DFT results

Pt₂ZrSc₂ (space group P4/mbm); r2SCAN; mean Bader charge (Sc) 1.62 e; mean Bader charge (Zr) 0.98 e; mean Bader charge (Pt) -2.11 e